Simulation summary

When ordered Ge0.75Si0.25 (space group R3m) is calculated with DFT-PBEsol (remark: without LO-TO splitting), the top zone-centre optical mode is 391 cm-1.

We ran DFT (r2SCAN) on LaScNi2Ga2 (space group P-3m1) and found that its phonon-induced electrical resistivity parallel to the basal plane at room temperature is 67.26 uOhm cm, its 300 K lattice-scattering resistivity along c is 106.5 uOhm cm, its dimensionless electron–phonon coupling λ_el-ph is 0.860 and its conduction-electron mean free path at room temperature is 2.381 nm.

We ran SCAN on Pd3Ni3Ge2Si (space group P-62m) and found that its D(E) averaged from about 0.2 eV below to about 0.2 eV above E_F is 0.268 states/eV per atom.

We ran DFT (LDA) on ordered SnZn2Se0.5Te2.5 (space group P3m1) (remark: doubtful: it includes the strain energy of another functional's geometry) and found that its ΔE_f is -0.21 eV per atom.

We ran DFT (r2SCAN) on ZnScAlSe3Te (space group P1) (lattice fixed to that of ZnGaAlSe3Te) (remark: without LO-TO splitting) and found that its top zone-centre optical mode is 364 cm-1.

When ordered Rb0.5Cs0.25K0.25AgS (space group C2/m) is calculated with PET-OMat-S (machine-learned potential), the volume per atom is 28.3 Å³/atom.

When ordered In0.5Al0.5Sb (space group R3m) is calculated with DFT (r2SCAN), the ΔE_f is -0.24 eV per atom.

We ran hybrid DFT (HSE06) on the Mg-Zr compound MgZr3 (space group I4/mmm) (under biaxial strain of -1.5% in the (001) plane) and found that its calculated VBM–CBM gap is 0.00 eV.

When chalcopyrite AgAlTe2 is calculated with DFT-PBEsol, the ΔE_f is -0.30 eV per atom.

We ran AM05 on RbNaO (rubidium sodium oxide) (space group R-3m) (remark: doubtful: it relaxed to a cell whose proportions differ from the given one's by over 8%) and found that its ΔE_f is -1.17 eV per atom.

We ran DFT-PBEsol on LiCa2AgI6 (lithium calcium silver iodide) (space group R3) and found that its CBM effective mass is 0.37 m_e.

When Cu2CdVS2Se2 (space group Fmm2) is calculated with WC, the calculated VBM–CBM gap is 0.00 eV.